Calculated properties

Within HSE12s, Ra2CaSeO6 (Fm-3m, cubic) is found to have a calculated largest Eg near the Fermi energy of 4.223 eV and a calculated HOMO-LUMO energy gap ΔEHL of 4.223 eV.
Within HSE06, a bismuth dopant on a platinum site (BiPt) in a sheet of HfSnPtS6 (1 out of 4) is found to have a calculated largest Eg near the Fermi energy of 1.244 eV and a largest local magnetic moment (spin contribution) of 0.105 μ_B.
Within r²SCAN, Rh substituting for V in LuVO4 (C2/c) (1 in 4) (remark: doubtful) is found to have a calculated largest Eg near the Fermi energy of 0.960 eV. Measurements on undoped LuVO4 (I41/amd) find a band gap of 3.8 eV (single crystal).
In6GaPAs6 (Imm2, orthorhombic) was studied in HSE06, where its calculated largest Eg near the Fermi energy equals 0.548 eV and its calculated HOMO-LUMO energy gap ΔEHL equals 0.548 eV.
A titanium dopant on an aluminum site (TiAl) in Mg2AlBiO6 (R3, rhombohedral) (1 out of 4) was studied in BEEF-vdW (remark: doubtful), where its calculated largest Eg near the Fermi energy equals 1.361 eV.
Within DD-r2SCANH, NaYP2S6 (P-1) is found to have a calculated largest Eg near the Fermi energy of 4.208 eV and a calculated HOMO-LUMO energy gap ΔEHL of 4.208 eV.
zinc-blende BeS (F-43m, cubic) was studied in r2SCAN0, where its calculated largest Eg near the Fermi energy equals 5.056 eV and its calculated HOMO-LUMO energy gap ΔEHL equals 5.056 eV. As measured, it has a band gap of 5.5 eV.
Within HSE06, a neutral hydrogen vacancy (Vac_H) (site 1 of 2) in RbH4VO2F4 (C2/c, monoclinic) (cell size N_atoms = 24) (remark: doubtful) is found to have a calculated largest Eg near the Fermi energy of 2.510 eV.
Within HSE06, a tellurium dopant on a cadmium site (TeCd) in zinc-blende CdS (1 out of 16) is found to have a calculated largest Eg near the Fermi energy of 1.554 eV and a calculated HOMO-LUMO energy gap ΔEHL of 1.554 eV. Measurements on undoped CdS (sphalerite, F-43m) find a band gap of 2.42 eV (298 K).
In3GaP2As2 (P-4m2, tetragonal) was studied in r2SCAN+rVV10, where its calculated largest Eg near the Fermi energy equals 0.676 eV and its calculated HOMO-LUMO energy gap ΔEHL equals 0.676 eV.
Within GW (G₀W₀@r2SCAN), an aluminum dopant on a germanium site (AlGe) in Ba2GeP2 (P21/c, monoclinic) (1 out of 8) (remark: doubtful) is found to have a calculated largest Eg near the Fermi energy of 0.612 eV and a calculated HOMO-LUMO energy gap ΔEHL of 0.612 eV.
Within DD-r2SCANH, a molybdenum dopant on a germanium site (MoGe) in chalcopyrite MgGeP2 (1 out of 10) (remark: doubtful) is found to have a calculated largest Eg near the Fermi energy of 1.039 eV. As measured, undoped MgGeP2 (sphalerite, F-43m) has a band gap of 2.0 eV.
Within r2SCAN-L, a neutral Te interstitial in Cd4HgZnTe6 (R3) (24-atom cell) is found to have a calculated largest Eg near the Fermi energy of 0.444 eV and a calculated HOMO-LUMO energy gap ΔEHL of 0.444 eV.
Nb substituting for Ni in BaNiO3 (P63mc) (1 in 6) was studied in HSE06 (remark: doubtful), where its calculated largest Eg near the Fermi energy equals 1.510 eV.
A neutral gallium antisite on the aluminum site (GaAl) (site 1 of 2) in In3GaAl2P6 (Pm, monoclinic) (cell size N_atoms = 24) was studied in GGA-PBEsol, where its calculated largest Eg near the Fermi energy equals 1.286 eV and its calculated HOMO-LUMO energy gap ΔEHL equals 1.286 eV.
Within HSE06, Te substituting for S (next to 2 Hf) in Sr2HfS4 (Pbam) (1 in 16) is found to have a calculated largest Eg near the Fermi energy of 2.226 eV and a calculated HOMO-LUMO energy gap ΔEHL of 2.226 eV.